DFT results

Compound  Space group  Case  Functional  Result
L12 MnPt$_3$  Pm$\bar{3}$m  ferromagnetic (110) sheets with alternating magnetization  optB88-vdW  theoretical E$_{gap}$ 0.0 eV
In$_2$ScAl$_2$N$_5$  R3m  -  rVV10  volume 14 Å3/atom
Ca$_3$ZrOsO$_7$  I4mm  -  PBEsol  theoretical E$_{gap}$ 0.0 eV
PdPtSe$_2$S$_2$  -  2D sheet, uniaxial Δa/a$_0$ = +1.5%, with a the shortest lattice vector  HSE06@PBE  theoretical E$_{gap}$ 2.0 eV